DFT results

At the r2SCAN level, B2Mo2Ta5W2 (Cmmm, orthorhombic) shows a volume of 14.7 Å³ per atom.
At the r2SCAN level, a (101)-oriented Rh2Te surface (I4/mmm, tetragonal) shows a surface energy of 1.00 J/m².
At the HSE06, of the electrons alone, at long wavelengths level, Ruddlesden-Popper distrontium titanate shows a refractive index of 2.051 and a birefringence of 0.030.
According to HSE06, F2H4MgSr2 (I4/mmm, tetragonal) has a calculated least direct gap of 2.72 eV.
According to r2SCAN, the (105) surface of HfZrCu (I4mm) has a surface energy of 1.95 J/m².
At the r²SCAN+U level, F4MgMn (Cmmm, orthorhombic) (remark: the magnetic order is undecided) shows a net magnetic moment of 0.83 μB per atom.
As measured, Hg2WO4 (phase not stated) has a formation enthalpy of -958 kJ/mol, or -1.42 eV/atom (298 K). According to HSE06, Hg2WO4 (mercury(I) tungstate) (P21/c, monoclinic) has a formation energy of -1.35 eV per atom.
According to r²SCAN+rVV10, a (10-13)-oriented Sb2Te surface (P-3m1, trigonal) has a surface energy of 0.37 J/m².
At the r2SCAN level, As2Ga2SZn (Imm2, orthorhombic) shows a density of 4.92 g/cm³, an energy above competing phases of 51 meV/atom and a cohesive energy of 3.22 eV/atom.
At the HSE06 level, InSbSe2Te (R3m, rhombohedral) shows a calculated band gap of 0.81 eV.
At the r²SCAN+rVV10 level, LaPtRh3SbTe3Y3 (P63mc, hexagonal) shows a calculated band gap of 0.00 eV.
At the HSE06 level, Rb2Te2 (Pbam, orthorhombic) shows a calculated least direct gap of 1.01 eV and a calculated band gap with spin-orbit coupling of 0.87 eV.
According to r2SCAN, a (110)-oriented δ′-Al3Li surface (Pm-3m, cubic) has a surface energy of 0.94 J/m².
At the r2SCAN level, GaAl(BO3)2 (R-3) (temperature: 300, grain: 20) shows a lattice thermal conductivity in its best direction at 300 K by the Boltzmann equation in r2SCAN of 21.37 W/(m K), a mean lattice thermal conductivity with one isotope of each element at 300 K by the Boltzmann equation in r2SCAN of 21.17 W/(m K), a share of the heat-carrying phonons' scattering that is by four-phonon collisions at 300 K by the Boltzmann equation in r2SCAN of 2.9 %, a free path beyond which half of the heat is carried at 300 K by the Boltzmann equation in r2SCAN of 53.6 nm, a lattice thermal conductivity along a at 300 K by the Boltzmann equation in r2SCAN of 21.37 W/(m K) and a lattice thermal conductivity along b at 300 K by the Boltzmann equation in r2SCAN of 21.37 W/(m K).
At the HSE06 level, B3Be2C2N7 (P1, triclinic) shows a calculated least direct gap of 3.40 eV.
At the Boltzmann equation in r²SCAN, with Li's mass set to 23 level, As2CuLi (Pna21, orthorhombic) (temperature: 300, mass of: Li, mass: 23.0) shows a mean lattice thermal conductivity at 300 K by the Boltzmann equation in r2SCAN, with one element's mass changed of 2.27 W/(m K), a lattice thermal conductivity in its best direction at 300 K by the Boltzmann equation in r2SCAN, with one element's mass changed of 2.37 W/(m K), a lattice thermal conductivity in its worst direction at 300 K by the Boltzmann equation in r2SCAN, with one element's mass changed of 2.08 W/(m K), a ratio of the best direction's lattice thermal conductivity to the worst's at 300 K by the Boltzmann equation in r2SCAN, with one element's mass changed of 1.14, a mean lattice thermal conductivity with one isotope of each element at 300 K by the Boltzmann equation in r2SCAN, with one element's mass changed of 2.28 W/(m K) and a mean width of the phonons, as a share of their frequency, at 300 K by the Boltzmann equation in r2SCAN, with one element's mass changed of 3.17 %.
At the r2SCAN level, O8W3 (Cmmm, orthorhombic) shows a bulk modulus of 240 GPa.
According to r2SCAN, Al4Cu3Ga4Ni (I-42m, tetragonal) has a width of the hyperbolic range of photon energy of 0.00 eV, a chroma C* of 26, a lightness L* of 70, a redness a* of 19, a yellowness b* of -18 and a least plasma energy over polarisations of 7.89 eV.
At the r2SCAN level, Al2BeO6Si (P21/c, monoclinic) shows a lattice thermal conductivity in its best direction at 300 K by the Boltzmann equation in r2SCAN of 33.14 W/(m K).
At the phonons at Γ and the response to a field (r²SCAN+rVV10) level, AsPdSe (Pbcn, orthorhombic) (temperature: 600, bands: hse06, carriers: electrons, doping: 19) shows a static permittivity, as AMSET was given it of 17.4 and a polar phonon's effective energy of 19 meV.
According to r²SCAN+rVV10, Zr3SeS5 (P31m) has a lowest optical vibration at Γ of 66 cm⁻¹, a highest vibration at Γ, with the longitudinal shift of 342 cm⁻¹, a static birefringence of 4.16 and a lowest polar vibration of 139 cm⁻¹.
At the HSE06 level, Al2GaKP4Sn (R3m, rhombohedral) shows a calculated band gap of 1.55 eV.
At the Boltzmann equation in r²SCAN level, tetragonal lead(II) tellurite (temperature: 300) shows a mean lattice thermal conductivity in r2SCAN at 300 K of 0.71 W/(m K), a lattice thermal conductivity in its worst direction at 300 K by the Boltzmann equation in r2SCAN of 0.69 W/(m K), a ratio of the best direction's lattice thermal conductivity to the worst's at 300 K by the Boltzmann equation in r2SCAN of 1.08, a mean width of the phonons, as a share of their frequency, at 300 K by the Boltzmann equation in r2SCAN of 6.75 % and a share of the lattice thermal conductivity that is tunnelling between modes at 300 K by the Boltzmann equation in r2SCAN of 41.62 %.
At the r2SCAN level, a (11-21)-oriented Cu2GaP3S3Si2Zn surface (P31, trigonal) (remark: may be polar) shows a surface energy of 0.87 J/m².
At the r²SCAN+rVV10 level, Bi2Pb12Se15 (I4/m, tetragonal) shows a shear modulus of 26 GPa and a Young's modulus of 67 GPa.
At the r²SCAN+rVV10 level, PbCd(BO3)2 (R-3) shows a bulk modulus of 139 GPa.
At the strained cells' levels (r²SCAN, without spin-orbit coupling) level, AgGaSTe (Pna21, orthorhombic) (temperature: 900, bands: hse06, carriers: electrons, doping: 19) shows an electrons' deformation potential of 6.2 eV.
At the r²SCAN+rVV10 level, GaInTe4Tl2 (P4/nbm, tetragonal) shows a bulk modulus of 28 GPa.
At the r2SCAN level, HgZn2Sb3 (P21/c) shows a calculated band gap of 0.35 eV.
At the r²SCAN+rVV10 level, Cs2KNi3RhTe6 (R-3m, rhombohedral) shows a calculated band gap of 0.41 eV.
According to r²SCANh, CdGa4ON4 (R3m) has a formation energy of -0.76 eV per atom.
According to r2SCAN, the (10-10) surface of Zr5Al4 (P63/mcm) has a surface energy of 1.72 J/m².